DFT results

Ti5Ru6 [Immm] by PBEsol -> mean density of states in a window of roughly ±0.4 eV centred on E_F 0.699 states/eV per atom
titanium molybdenum tantalum carbide (TiMoTaC3) [C2/c, #15] by PBEsol -> mean density of states in a window of roughly ±0.4 eV centred on E_F 0.388 states/eV per atom, ΔE vs. Imm2 order -0.396 meV atom⁻¹
intermetallic SrCaPd8Sn4 [I422, #97] by WC -> mean density of states in a window of roughly ±0.4 eV centred on E_F 0.422 states/eV per atom
niobium tungsten titanium carbide (Nb2W3TiC6) [P4mm, #99] by PBEsol -> mean density of states in a window of roughly ±0.4 eV centred on E_F 0.408 states/eV per atom
intermetallic IrNi3Ag6Al2 [P3m1, #156], in the IrNi3Cu6Al2 lattice by r2SCAN+rVV10 -> mean density of states in a window of roughly ±0.4 eV centred on E_F 0.396 states/eV per atom
intermetallic HfPdFeGa [I-4m2, #119], +2.4% shear deformation between [001] and [110] by r²SCAN -> mean density of states in a window of roughly ±0.4 eV centred on E_F 0.586 states/eV per atom, maximum site-projected spin moment 2.045 Bohr magnetons, strain energy 2.073 meV atom⁻¹, shear stress 1.846 GPa
HfSnPt2S8 [P2/m], +2% biaxial strain in the (001) plane by rVV10 -> mean density of states in a window of roughly ±0.4 eV centred on E_F 0.211 states/eV per atom, strain energy 8.287 meV atom⁻¹, average in-plane stress (σ_xx + σ_yy)/2 (tensile > 0) 3.150 GPa
Ni5PdTe6Se2 [R3m, #160], -1% (0001) biaxial strain by PBEsol -> mean density of states in a window of roughly ±0.4 eV centred on E_F 0.589 states/eV per atom, strain energy 1.588 meV atom⁻¹, average in-plane stress (σ_xx + σ_yy)/2 (tensile > 0) -1.117 GPa
intermetallic AgIn5 [I4/mcm, #140], under 3 GPa pressure by HSE12 (remark: doubtful) -> mean density of states in a window of roughly ±0.4 eV centred on E_F 0.284 states/eV per atom
titanium tungsten aluminum carbide (Ti3W3Al2C4) [P3m1, #156], -0.8% uniaxial deformation along [0001] by r²SCAN -> mean density of states in a window of roughly ±0.4 eV centred on E_F 0.366 states/eV per atom, strain energy 0.805 meV atom⁻¹, uniaxial stress (+ tensile, − compressive) -2.581 GPa
C24H12Cl4N4O2S8 [P-1, #2], under 1.5 GPa pressure by r2SCAN+D3(BJ) -> mean density of states in a window of roughly ±0.4 eV centred on E_F 0.072 states/eV per atom
D024 Pt3Ti [P63/mmc, #194] by TPSS -> mean density of states in a window of roughly ±0.4 eV centred on E_F 0.561 states/eV per atom
Al2GaN2As [P3m1, #156] by PBEsol -> mean density of states in a window of roughly ±0.4 eV centred on E_F 0.152 states/eV per atom
intermetallic Sc3Al [P4/mmm, #123], in the Pu3Al lattice by r2SCAN-L -> mean density of states in a window of roughly ±0.4 eV centred on E_F 1.450 states/eV per atom
Fe13Ga3 [Amm2] by PBEsol+SOC -> mean density of states in a window of roughly ±0.4 eV centred on E_F 0.841 states/eV per atom, maximum site-projected spin moment 2.468 Bohr magnetons, maximum absolute local orbital moment 0.084 Bohr magnetons
AuY4AsSe2 [Imma, #74] by BEEF-vdW -> mean density of states in a window of roughly ±0.4 eV centred on E_F 0.742 states/eV per atom
intermetallic YSc3Pd8Cu4 [Immm, #71], +0.75% uniaxial deformation along [001] by PBEsol -> mean density of states in a window of roughly ±0.4 eV centred on E_F 0.324 states/eV per atom, strain energy 0.327 meV atom⁻¹, uniaxial stress (+ tensile, − compressive) 1.052 GPa
Co2PtNi9 [P4/mmm] by LDA (VWN) -> mean density of states in a window of roughly ±0.4 eV centred on E_F 1.432 states/eV per atom, spin polarisation of the electronic states near the Fermi level -59.68 %, maximum site-projected spin moment 1.738 Bohr magnetons
intermetallic Au8Zn2Al [C2/m, #12], -3% (100) biaxial strain by mTASK -> mean density of states in a window of roughly ±0.4 eV centred on E_F 0.236 states/eV per atom
ReMoS2Te2 [Imm2, #44] by r²SCAN -> mean density of states in a window of roughly ±0.4 eV centred on E_F 0.408 states/eV per atom
intermetallic CoCuNi4Al8 [P2/m, #10] by PBEsol -> mean density of states in a window of roughly ±0.4 eV centred on E_F 0.332 states/eV per atom
SrMgZnSi2 [P4/nmm] by SCAN+rVV10 -> mean density of states in a window of roughly ±0.4 eV centred on E_F 0.192 states/eV per atom
gadolinium cobalt lead silicide (GdCoPbSi2) [Aem2, #39] by HSE06 -> mean density of states in a window of roughly ±0.4 eV centred on E_F 0.293 states/eV per atom, spin polarisation of the electronic states near the Fermi level 1.81 %, maximum site-projected spin moment 7.094 Bohr magnetons
Zr8C4O [P-4m2, #115], +1% (001) biaxial strain by r2SCAN-L -> mean density of states in a window of roughly ±0.4 eV centred on E_F 0.531 states/eV per atom